{"compound": "a-InGaZnO (In:Ga:Zn = 1:1:2)", "system": "Ga atom (bonded to 4 O; 3.01 Å from the defect) at an O vacancy holding two H (charge 0; as two H on metals; the missing O was bonded to 1 Ga and 2 Zn; nearest metals Ga at 1.9 Å, Zn at 1.9 Å, Zn at 2.1 Å, Zn at 3.1 Å and Ga at 3.3 Å)", "method": "HSE06 on r²SCAN geometries", "remark": "such values missed their lab check; a learned potential made the glass", "C_Q(⁷¹Ga) [MHz]": -17.2}
{"compound": "amorphous In-Ga oxide (In:Ga = 2:1)", "system": "Ga atom (bonded to 4 O; 2.85 Å from the defect) at interstitial H (charge +1; as a hydroxyl; nearest metals Ga at 2.4 Å, In at 2.6 Å, Ga at 2.8 Å, Ga at 2.9 Å and In at 3.0 Å)", "method": "LAK on r²SCAN geometries", "remark": "such values missed their lab check; a learned potential made the glass", "C_Q(⁷¹Ga) [MHz]": -17.3}
{"compound": "amorphous In-Ga-Zn oxide (In:Ga:Zn = 2:3:1)", "system": "Ga atom (bonded to 5 O; 3.98 Å from the defect) at an O vacancy with one H 2.9 Å away (charge -1; as H on metal; the missing O was bonded to 1 In and 2 Ga; the metals nearest to the vacant site are Ga at 1.4 Å, Ga at 1.6 Å, In at 2.2 Å, Ga at 2.8 Å and Ga at 3.5 Å)", "method": "HSE06 on r²SCAN geometries", "remark": "such values missed their lab check; a learned potential made the glass; metals trap two of the electrons, and in HSE06 such forms are almost never as stable as charge +1; the sign means little, as η is near 1", "C_Q(⁷¹Ga) [MHz]": -2.6}
{"compound": "Ga₂O₃ in the amorphous phase", "system": "Ga atom (bonded to 4 O at 1.82 to 1.88 Å), melt-quench model no. 7, without defects", "method": "r²SCAN with semicore states", "remark": "such values missed their lab check; a learned potential made the glass", "C_Q(⁷¹Ga) [MHz]": 33.4}
{"compound": "amorphous ternary oxide containing gallium and zinc in a mole ratio of 1 to 1", "system": "Ga atom (with a share of the trapped electrons; neighbours O at 1.87, 1.93 and 2.02 Å; nearest metal Zn at 2.50 Å; 1.72 Å from the defect) at an O vacancy holding one H (charge -1; as H on metal; the missing O was bonded to 2 Ga and 1 Zn; nearest metals Zn at 1.7 Å, Ga at 1.7 Å, Ga at 2.1 Å, Zn at 3.4 Å and Ga at 3.5 Å)", "method": "HSE06 on r²SCAN geometries", "remark": "such values missed their lab check; a learned potential made the glass; metals trap two of the electrons", "C_Q(⁷¹Ga) [MHz]": -36.4, "asymmetry parameter η of the electric field gradient tensor": 0.54}
{"compound": "amorphous ternary oxide containing indium and gallium in a mole ratio of 1 to 5", "system": "Ga atom (bonded to 4 O at 1.84 to 1.96 Å), melt-quench model no. 6, without defects", "method": "LAK on r²SCAN geometries", "remark": "such values missed their lab check; a learned potential made the glass", "C_Q(⁷¹Ga) [MHz]": -28.6}
{"compound": "amorphous ternary oxide containing gallium and zinc in a mole ratio of 5 to 1", "system": "Ga atom (with a share of the trapped electrons; neighbours O at 1.84, 1.92 and 1.95 Å; nearest metal Ga at 2.47 Å; 1.65 Å from the defect) at an O vacancy with one H 2.8 Å away (charge -1; as H on metal; the missing O was bonded to 3 Ga; the metals nearest to the vacant site are Ga at 1.5 Å, Ga at 1.6 Å, Ga at 2.3 Å, Ga at 2.9 Å and Ga at 3.1 Å)", "method": "r²SCAN", "remark": "such values missed their lab check; a learned potential made the glass; metals trap two of the electrons", "C_Q(⁷¹Ga) [MHz]": -26.2, "asymmetry parameter η of the electric field gradient tensor": 0.40}
{"compound": "amorphous ternary oxide containing indium and gallium in a mole ratio of 3 to 1", "system": "Ga atom (bonded to 6 O; to 5 O without the defect; 2.66 Å from the defect) at interstitial H (charge -1; as a hydroxyl; nearest metals Ga at 2.7 Å, Ga at 2.7 Å, In at 2.8 Å, In at 2.8 Å and Ga at 3.2 Å)", "method": "HSE06 on r²SCAN geometries", "remark": "such values missed their lab check; a learned potential made the glass; metals trap two of the electrons, and in HSE06 such forms are almost never as stable as charge +1; includes a lasting rearrangement of the glass", "C_Q(⁷¹Ga) [MHz]": -23.2}
{"compound": "amorphous In-Ga-Zn oxide (In:Ga:Zn = 1:4:1)", "system": "Ga atom (bonded to 5 O at 1.86 to 2.03 Å), defect-free, quenched sample 3", "method": "LAK on r²SCAN geometries", "remark": "such values missed their lab check; a learned potential made the glass; the sign means little, as η is near 1", "C_Q(⁷¹Ga) [MHz]": -9.0}
{"compound": "a-InGaZnO (In:Ga:Zn = 1:2:1)", "system": "Ga atom (bonded to 5 O; 2.60 Å from the defect) at an O vacancy (charge +2; the missing O was bonded to 1 In and 3 Ga; nearest metals In at 2.0 Å, Ga at 2.3 Å, Ga at 2.3 Å, Ga at 2.6 Å and Ga at 3.4 Å)", "method": "LAK on r²SCAN geometries", "remark": "such values missed their lab check; a learned potential made the glass; includes a lasting rearrangement of the glass", "C_Q(⁷¹Ga) [MHz]": 19.2}
{"compound": "amorphous In-Ga-Zn oxide (In:Ga:Zn = 5:1:3)", "system": "Ga atom (with a share of the trapped electrons; neighbours O at 1.84, 1.92 and 1.98 Å; nearest metal In at 2.86 Å; 1.84 Å from the defect) at an O vacancy holding one H (charge -1; as H on metal; the missing O was bonded to 2 In, 1 Ga and 1 Zn; nearest metals Ga at 1.8 Å, In at 2.1 Å, In at 2.2 Å, Zn at 2.2 Å and In at 3.5 Å)", "method": "HSE06 on r²SCAN geometries", "remark": "such values missed their lab check; a learned potential made the glass; it may ionize in a larger cell; metals trap two of the electrons, and in HSE06 such forms are almost never as stable as charge +1", "C_Q(⁷¹Ga) [MHz]": -20.6, "asymmetry parameter η of the electric field gradient tensor": 0.62}
{"compound": "amorphous In-Ga oxide (In:Ga = 1:1)", "system": "Ga atom (bonded to 4 O; 3.31 Å from the defect) at interstitial H (charge -1; as H on metal; nearest metals Ga at 1.8 Å, In at 2.1 Å, In at 2.3 Å, In at 3.0 Å and Ga at 3.3 Å)", "method": "LAK on r²SCAN geometries", "remark": "such values missed their lab check; a learned potential made the glass; usually not the lowest form at this charge", "C_Q(⁷¹Ga) [MHz]": 17.8}
{"compound": "amorphous ternary oxide containing indium and gallium in a mole ratio of 1 to 2", "system": "Ga atom (bonded to 4 O; 2.38 Å from the defect) at interstitial H (charge +1; as a hydroxyl; nearest metals Ga at 2.4 Å, Ga at 2.5 Å, In at 2.6 Å, Ga at 2.9 Å and In at 3.3 Å)", "method": "r²SCAN", "remark": "such values missed their lab check; a learned potential made the glass; includes a lasting rearrangement of the glass", "C_Q(⁷¹Ga) [MHz]": 9.0, "asymmetry parameter η of the electric field gradient tensor": 0.74}
{"compound": "amorphous Ga-Zn oxide (Ga:Zn = 1:2)", "system": "Ga atom (neighbours O at 1.79, 1.82 and 1.86 Å; H at 1.68 Å; nearest metal Zn at 3.17 Å; 1.68 Å from the defect) at an O vacancy holding one H (charge +1; as H on metal; the missing O was bonded to 1 Ga and 2 Zn; nearest metals Ga at 1.8 Å, Zn at 1.9 Å, Zn at 2.4 Å, Zn at 3.3 Å and Zn at 3.4 Å)", "method": "r²SCAN", "remark": "such values missed their lab check; a learned potential made the glass", "C_Q(⁷¹Ga) [MHz]": -11.5, "asymmetry parameter η of the electric field gradient tensor": 0.88}
{"compound": "amorphous Ga-Zn oxide (Ga:Zn = 2:1)", "system": "Ga atom (bonded to 4 O at 1.82 to 1.91 Å), defect-free, quenched sample 3", "method": "r²SCAN with semicore states", "remark": "such values missed their lab check; a learned potential made the glass", "C_Q(⁷¹Ga) [MHz]": 26.0}
{"compound": "a-InGaZnO (In:Ga:Zn = 2:1:3)", "system": "Ga atom (bonded to 4 O; 3.73 Å from the defect) at an O vacancy (charge 0; the missing O was bonded to 2 In and 2 Zn; nearest metals In at 1.6 Å, Zn at 1.8 Å, In at 2.3 Å, Zn at 2.5 Å and Zn at 3.4 Å)", "method": "HSE06 on r²SCAN geometries", "remark": "such values missed their lab check; a learned potential made the glass", "C_Q(⁷¹Ga) [MHz]": -9.1}
{"compound": "a-InGaZnO (In:Ga:Zn = 1:3:6)", "system": "Ga atom (bonded to 4 O; 2.43 Å from the defect) at interstitial H (charge -1; as a hydroxyl; nearest metals Zn at 2.4 Å, Ga at 2.4 Å, Ga at 2.6 Å, Ga at 2.8 Å and Zn at 3.1 Å)", "method": "LAK on r²SCAN geometries", "remark": "such values missed their lab check; a learned potential made the glass; metals trap two of the electrons, and in HSE06 such forms are almost never as stable as charge +1", "C_Q(⁷¹Ga) [MHz]": -25.8}
{"compound": "a-InGaZnO (In:Ga:Zn = 3:2:1)", "system": "Ga atom (bonded to 5 O at 1.86 to 2.05 Å), melt-quench model no. 7, without defects", "method": "LAK on r²SCAN geometries", "remark": "such values missed their lab check; a learned potential made the glass; the sign means little, as η is near 1", "C_Q(⁷¹Ga) [MHz]": -13.5}
{"compound": "a-InGaZnO (In:Ga:Zn = 1:3:2)", "system": "Ga atom (bonded to 4 O and 1 H; to 4 O without the defect; 1.83 Å from the defect) at an O vacancy with one H 2.6 Å away (charge -1; as H on metal; the missing O was bonded to 1 Ga and 3 Zn; the metals nearest to the vacant site are Ga at 1.5 Å, Zn at 1.7 Å, Zn at 1.8 Å, Zn at 3.0 Å and Ga at 3.3 Å)", "method": "HSE06 on r²SCAN geometries", "remark": "such values missed their lab check; a learned potential made the glass; metals trap two of the electrons, and in HSE06 such forms are almost never as stable as charge +1", "C_Q(⁷¹Ga) [MHz]": -34.0}
{"compound": "a-InGaZnO (In:Ga:Zn = 3:1:2)", "system": "Ga atom (neighbours O at 1.86, 1.91, 1.98 and 2.13 Å; H at 1.66 Å; nearest metal Zn at 3.15 Å; 1.66 Å from the defect) at an O vacancy holding two H (charge 0; as two H on metals; the missing O was bonded to 2 In, 1 Ga and 1 Zn; nearest metals In at 2.0 Å, In at 2.2 Å, Ga at 2.3 Å, Zn at 2.8 Å and Ga at 3.3 Å)", "method": "r²SCAN", "remark": "such values missed their lab check; a learned potential made the glass; includes a lasting rearrangement of the glass", "C_Q(⁷¹Ga) [MHz]": 13.2, "asymmetry parameter η of the electric field gradient tensor": 0.56}
{"compound": "a-InGaZnO (In:Ga:Zn = 3:1:1)", "system": "Ga atom (with a share of the trapped electrons; neighbours O at 1.89, 1.89 and 1.93 Å; nearest metal Ga at 2.45 Å; 4.5 Å from the defect) at interstitial H (charge -1; as a hydroxyl; nearest metals Zn at 2.5 Å, In at 2.6 Å, In at 2.6 Å, Ga at 2.6 Å and In at 2.9 Å)", "method": "r²SCAN", "remark": "such values missed their lab check; a learned potential made the glass; metals trap two of the electrons, and in HSE06 such forms are almost never as stable as charge +1; includes a lasting rearrangement of the glass", "C_Q(⁷¹Ga) [MHz]": -16.9, "asymmetry parameter η of the electric field gradient tensor": 0.38}
{"compound": "low-density a-InGaZnO₄ model with ρ = 5.53 g·cm⁻³", "system": "Ga atom (bonded to 4 O; 3.41 Å from the defect) at an O vacancy holding two H (charge 0; as two H on metals; the missing O was bonded to 3 In and 1 Ga; nearest metals Ga at 1.9 Å, In at 2.3 Å, In at 2.4 Å, In at 2.8 Å and Zn at 3.3 Å)", "method": "HSE06 on r²SCAN geometries", "remark": "such values missed their lab check; a learned potential made the glass; includes a lasting rearrangement of the glass", "C_Q(⁷¹Ga) [MHz]": -12.3}
{"compound": "amorphous In-Ga-Zn oxide (In:Ga:Zn = 10:1:1)", "system": "Ga atom (bonded to 4 O at 1.82 to 1.91 Å), defect-free, quenched sample 7", "method": "LAK on r²SCAN geometries", "remark": "such values missed their lab check; a learned potential made the glass", "C_Q(⁷¹Ga) [MHz]": 17.9}